Calculated properties

Compound & Symmetry & System & Method & Remark & Result \\
\hline
wurtzite ZnO with La on 8.33% of the cation sites and compensating vacancies on 4.17% of the cation sites & - & stress-free, one quasi-random Zn42La4O48 cell, single domain & LDA & not checked against measurements & elastic constant C11 185 GPa; elastic constant C12 114 GPa; elastic constant C13 104 GPa; elastic constant C33 210 GPa; elastic constant C44 31 GPa \\
rutile TiO2 & P42/mnm & Fe on Ti's site, charge +2, spin 2, about Cs symmetry, nucleus: O with 1 Fe at 1.76 Å and 2 Ti at 2.08 to 2.18 Å, 1.76 Å from the atom with the most spin, mean of 2 alike & HSE & - & isotropic ¹⁷O hyperfine coupling a -8.12 MHz; axial ¹⁷O hyperfine coupling b (A∥ = a + 2b) -11.0 MHz; quadrupole coupling eQVzz/h of ¹⁷O -5.04 MHz; field-gradient asymmetry η 0.36; net spin on the atom (in its Voronoi cell) 0.251 electrons; net s spin on the atom (in its PAW sphere) 0.005 electrons \\